Simulation summary

compound & symmetry & method & remark & energy of mixing from CaSiO3 and CaGeO3 in the Pm-3m structure [meV/atom] \\
\hline
Ca2SiGeO6 & Fm-3m & RPA@r2SCAN & doubtful: the cell and its end members may not have kept one structure & -2.651 \\